First-principles data

1. elemental silver: PBE density of states within about 0.2 eV of the Fermi level 0.275 states/eV per atom, mean Fermi velocity 13.94 10⁵ m/s, shear modulus (Hill average) 29.08 GPa, Young's modulus (Hill average) 79.05 GPa, elastic constant C11 114.3 GPa, elastic constant C12 82.96 GPa; vs observed: shear modulus 30.3 GPa (fcc), Young's modulus 81 GPa (fcc, 293 K), C11 120 GPa (fcc, single crystal, 298 K), C12 93 GPa (cubic, single crystal, 298 K, adiabatic)